DFT results

the reaction RhO(CH2CHCHCH2)* → RhO* + CH2CHCHCH2* on Rh(211); harmonic transition-state theory on r²SCAN+rVV10//rev-vdW-DF2 (remark: the same calculation in rev-vdW-DF2 missed its lab check on barriers; the slab's lower magnetic state isn't used); 200 °C forward rate constant, log10(k/s⁻¹): 8.8; 300 °C forward rate constant, log10(k/s⁻¹): 9.6; 400 °C forward rate constant, log10(k/s⁻¹): 10.2; log10(k$_{rev}$/s⁻¹) at 300 °C, per site at unit coverages: 5.1